Ti4Fe3Pd (P4/mmm) | r2SCAN meta-GGA | average volume of titanium atoms by Bader partitioning 10.2 Å³ | average volume of iron atoms by Bader partitioning 16.9 Å³ | average volume of palladium atoms by Bader partitioning 20.9 Å³
YAuOS (P222_1, No. 17) | r2SCAN meta-GGA | average volume of yttrium atoms by Bader partitioning 13.5 Å³ | average volume of gold atoms by Bader partitioning 30.9 Å³ | average volume of oxygen atoms by Bader partitioning 14.2 Å³ | average volume of sulfur atoms by Bader partitioning 26.0 Å³